Computed values

| Crystal | Symmetry | System | Theory | Remark | Result |
|---|---|---|---|---|---|
| BeZn4S5 | R3m | (11-20) slab, 7.4 Å slab | DFT (PBEsol) | - | calculated smallest direct gap 2.753 eV |
| CrCo3 | - | (0001)-oriented film, thickness of about 8 Å, with substitution of the outermost Co by Ir | DFT (r2SCAN) | doubtful | calculated band gap 0.00 eV |
| 3R-CuAlO2 | - | Cu-site Fe, 14.3% Fe-doped | DFT (r2SCAN) | doubtful: the run may have ended in a false, metastable or unconverged electronic or spin state | mean distance from the doped site to its 2 nearest neighbours 1.871 Å |
| UWB4 | Cmmm | - | MS0 | doubtful | net magnetic moment 0.13 μB/atom |
| CaPtF6 | R-3 | Ca-site Mg, 1 in every 4 substituted | HISS | doubtful: it relaxed to a cell whose proportions differ from the given one's by over 8% | calculated widest gap near the Fermi level 5.553 eV; calculated gap between filled and empty levels 5.553 eV |
| AgBC4N4 | P-43m | Ag-site Ru, 1 in every 4 substituted | DFT (PBEsol) | - | net spin moment of the cell 3 μB; largest spin moment on one atom 1.575 μB |
| VIr2Co | P4/mmm | vanadium-site Nb, 1 in every 8 substituted | DFT (PBEsol) | - | substitution energy -0.10 eV |
| Pd2Te2SeS | P21 | (100) slab, 12.2 Å slab | DFT (r2SCAN) | doubtful: it includes the strain energy of another functional's geometry | surface energy 0.35 J/m2 |